DFT results

## nonpolar o-phase (Pbcn) Hf0.5Zr0.5O2 (010) film with 6 layers of metal ions and vacuum on both sides, indexed on a 4.9 × 5.7 × 5.2 Å cell, Hf and Zr in alternate planes, bare
HSE06 on r²SCAN+rVV10 geometries results
remark: not checked against measurements; the k-mesh can miss a band edge
electron affinity (from the bulk band edge, face with the higher vacuum level): 2.45 eV
electron affinity (from the bulk band edge, face with the lower vacuum level): 2.14 eV

## a free-standing (001) film of 6 cation layers cut from non-polar orthorhombic (Pbcn) HfO2, indexed on a 4.9 × 5.7 × 5.2 Å cell, with 2 H2O taken up on each face per 28 Å² cell
r²SCAN+rVV10 results
remark: not checked against measurements; sensitive to the arrangement of H; the k-mesh can miss a band edge
electron affinity (from the bulk band edge, mean of both faces): 1.74 eV